β-Ga2O3 (space group C2/m), C on O's site next to Mg on Ga's site, charge +2, spin 1/2, on the O site with 3 Ga at a mean 1.91 Å and the Ga site with 6 O at a mean 2.00 Å, about C1 symmetry, nucleus: Ga with 4 O at 1.79 to 1.94 Å, 2.67 Å from the atom with the most spin by HSE06 hybrid DFT -> ⁶⁹Ga quadrupolar coupling constant CQ 38.3 MHz, quadrupolar asymmetry parameter ηQ 0.59, Voronoi atomic spin population ρ 0.008 electrons, PAW-sphere s spin population of the atom 0.004 electrons, p-orbital spin population in the atom's PAW sphere 0.006 electrons, d-orbital spin population in the atom's PAW sphere 0.001 electrons
wurtzite gallium(III) nitride (space group P63mc), Mg-B pair (Mg_Ga–B_Ga), charge 0, spin 1/2, about C1 symmetry, nucleus: Ga with 4 N at 1.92 to 1.94 Å, 1.93 Å from the atom with the most spin by PBEsol on HSE06 geometries -> ⁶⁹Ga quadrupolar coupling constant CQ 9.61 MHz, Voronoi atomic spin population ρ -0.001 electrons